Simulation summary

Compound & System & Theory & Remark & O 1s binding energy shift without final-state effects, relative to the O average in the defect-free film [eV] & O 1s binding energy shift in the initial-state approximation, relative to the same atom without the defect [eV] \\
\hline
melt-quenched amorphous InGaZnO$_{4}$ (quench rate 3 K/ps) & O atom (bonded to 1 In, 1 Ga and 2 Zn; to 1 In, 1 Ga and 1 Zn without the defect; 3.69 Å from the defect) at an O vacancy holding one H (charge +1; as H on metal; the missing O was bonded to 1 In, 1 Ga and 2 Zn; nearest metals Zn at 1.7 Å, Zn at 1.8 Å, Ga at 2.1 Å, In at 3.0 Å and Zn at 3.2 Å) & r²SCAN & not checked against measurements; a learned potential made the glass; includes a lasting rearrangement of the glass; without the cell's charged background, about 0.2 eV higher per unit of positive charge; with the core hole its sign may differ & -0.42 & 0.10 \\